{"compound": "CuPt-type InAlP2", "system": "(11-20) surface plane, thickness t = 6.1 Å", "method": "PBE", "surface energy γ [J/m^2]": 0.74}
{"compound": "potarite (PdHg)", "system": "(110) surface plane, thickness t = 6.3 Å", "method": "PET-OMAD-S (machine-learned potential)", "surface energy γ [J/m^2]": 0.97}
{"compound": "CoFe", "space_group": "Imma", "system": "(001) surface plane, thickness t = 8.1 Å", "method": "PBE", "surface energy γ [J/m^2]": 2.25}
{"compound": "Co2Cu3", "space_group": "Immm", "system": "(001) surface, 6.1 Å film", "method": "PBEsol", "surface energy γ [J/m^2]": 2.00}